{"formula": "CF on C-precovered Ru(0001) (3.9 C/nm²)", "case": "1.02 nm² cell", "xc": "r2SCAN+rVV10//rev-vdW-DF2", "remark": "the same calculation in rev-vdW-DF2 missed its lab check on clean surfaces; the search may have missed a lower arrangement of the layer", "E_form (ref. CH4(g), HF(g), H2(g)) [eV]": 1.65, "ΔE_ads relative to the clean surface (positive = weaker adsorption) [eV]": 0.53}